Computed values

Calculations on trigonal Cu2Al3 intermetallic (space group P-3m1) with PBEsol + defect scattering theory (remark: not checked against measurements) yield a residual resistivity per at.% excess Cu in the dilute limit, with Cu_Al antisites at the 1an Al site of 3.93 μΩ·cm and a Δρ_0 per at.% excess Al, Cu-vacancy-compensated, dilute limit of 6.38 μΩ·cm.